With HSE06+SOC, we obtain for Cd2TeSe (R3m) an intrinsic carrier density at 600 K of 4.9e+15 cm^-3 and an intrinsic carrier density at 900 K of 1.3e+17 cm^-3.